Calculated properties

MS-PBEl predicts that Ba2CuZn in R3m (at 4.5 GPa) has a cell volume per atom of 28.6 Å^3/atom. DFT (LDA) predicts that Sc2AsPSe8 in C2, monoclinic (remark: doubtful: the gap is so narrow that the bands may be crossed or inverted) has a calculated band-gap energy of 0.10 eV.